We ran DFT-r2SCAN on orthorhombic germanium(II) selenide and found that its conduction-band effective mass is 0.20 mₑ.

We ran r2SCAN+rVV10 on thallium pyrovanadate (space group R-3m, No. 166) and found that its conduction-band effective mass is 1.19 mₑ.

We ran DFT-r2SCAN on Rb2ScInO4 (space group P2/m) and found that its conduction-band effective mass is 0.37 mₑ.

We ran r2SCAN+rVV10 on InAl3Sb4 (space group I-42m) and found that its conduction-band effective mass is 0.35 mₑ.